First-principles data

[EAM (force field)] MgTiNi2 [Fm-3m] (remark: without LO-TO splitting): maximum zone-center phonon frequency (no LO-TO splitting) = 346 cm-1
[DFT-r2SCAN] Hf3ZrC2S2 [P3m1]: mean density of states in a window of roughly ±0.2 eV centred on E_F = 0.188 states/eV per atom
[DFT-HSE06] CdPb2S3 [Immm]: computed electronic band gap = 1.17 eV
[MS2] BaMgSe2 [R3m]: computed electronic band gap = 2.19 eV
[DFT-r2SCAN] In3GaB2P6 [P3m1]: formation energy from the elements = -0.07 eV/atom
[DFT-r2SCAN] RbKAgAs [P21/m]: volume = 31.4 Å³/atom
[DFT-r2SCAN] CsBrCl2 [P63/mmc]: conduction-band effective mass = 1.91 m_0
[DFT-PBEsol] MoNi [P4/nmm] (remark: without LO-TO splitting): maximum zone-center phonon frequency (no LO-TO splitting) = 235 cm-1